Computed values

At the PBE level, a 2D form of GeP3Si2 shows an energy of mixing from GeP and SiP as such sheets of 8.318 meV/atom.